{"compound": "La3PdPt2Sn3", "space_group": "P-62m, no. 189", "method": "DFT (r2SCAN)", "⟨V_Bader⟩(La) [Å³]": 21.6, "⟨V_Bader⟩(Pd) [Å³]": 21.5, "⟨V_Bader⟩(Pt) [Å³]": 27.7, "⟨V_Bader⟩(Sn) [Å³]": 24.7}
{"compound": "C2H6Br3InSe", "space_group": "Pnma, no. 62", "method": "r2SCAN+rVV10", "⟨V_Bader⟩(In) [Å³]": 18.9, "⟨V_Bader⟩(C) [Å³]": 11.2, "⟨V_Bader⟩(H) [Å³]": 6.2, "⟨V_Bader⟩(Se) [Å³]": 25.7, "⟨V_Bader⟩(Br) [Å³]": 39.1}
{"compound": "EuBS3O12", "space_group": "C2/c", "method": "DFT (r2SCAN)", "⟨V_Bader⟩(Eu) [Å³]": 15.0, "⟨V_Bader⟩(B) [Å³]": 1.1, "⟨V_Bader⟩(S) [Å³]": 3.4, "⟨V_Bader⟩(O) [Å³]": 15.1}
{"compound": "MnPd5Zn4", "space_group": "P4/mmm", "method": "DFT (r2SCAN)", "⟨V_Bader⟩(Mn) [Å³]": 11.5, "⟨V_Bader⟩(Pd) [Å³]": 16.9, "⟨V_Bader⟩(Zn) [Å³]": 11.2}
{"compound": "C40 VSi2", "space_group": "P6422", "method": "DFT (r2SCAN)", "⟨V_Bader⟩(V) [Å³]": 9.6, "⟨V_Bader⟩(Si) [Å³]": 13.9}
{"compound": "CeAl2CmO6", "space_group": "Imm2, no. 44", "method": "r2SCAN+U", "⟨V_Bader⟩(Ce) [Å³]": 15.9, "⟨V_Bader⟩(Al) [Å³]": 3.1, "⟨V_Bader⟩(Cm) [Å³]": 15.8, "⟨V_Bader⟩(O) [Å³]": 11.5}
{"compound": "Pd4Pt3Ga", "space_group": "C2/m, no. 12", "method": "DFT (r2SCAN)", "⟨V_Bader⟩(Pd) [Å³]": 14.6, "⟨V_Bader⟩(Pt) [Å³]": 17.0, "⟨V_Bader⟩(Ga) [Å³]": 10.3}
{"compound": "Y2CoIr3Si4", "space_group": "P-4m2, no. 115", "method": "DFT (r2SCAN)", "⟨V_Bader⟩(Y) [Å³]": 14.2, "⟨V_Bader⟩(Co) [Å³]": 13.8, "⟨V_Bader⟩(Ir) [Å³]": 25.0, "⟨V_Bader⟩(Si) [Å³]": 11.1}
{"compound": "RbHg2InCl8", "space_group": "P-1, no. 2", "method": "r2SCAN+rVV10", "⟨V_Bader⟩(Rb) [Å³]": 29.2, "⟨V_Bader⟩(Hg) [Å³]": 23.9, "⟨V_Bader⟩(In) [Å³]": 13.7, "⟨V_Bader⟩(Cl) [Å³]": 30.7}
{"compound": "La2GaBi4", "space_group": "P-4m2, no. 115", "method": "r2SCAN+rVV10", "⟨V_Bader⟩(La) [Å³]": 24.4, "⟨V_Bader⟩(Ga) [Å³]": 21.6, "⟨V_Bader⟩(Bi) [Å³]": 36.6}
{"compound": "Ti6MoGa", "space_group": "P-6m2, no. 187", "method": "DFT (r2SCAN)", "⟨V_Bader⟩(Ti) [Å³]": 13.6, "⟨V_Bader⟩(Mo) [Å³]": 28.6, "⟨V_Bader⟩(Ga) [Å³]": 22.2}
{"compound": "SrPdZnGa", "space_group": "R3m, no. 160", "method": "DFT (r2SCAN)", "⟨V_Bader⟩(Sr) [Å³]": 21.5, "⟨V_Bader⟩(Pd) [Å³]": 26.0, "⟨V_Bader⟩(Zn) [Å³]": 18.3, "⟨V_Bader⟩(Ga) [Å³]": 25.3}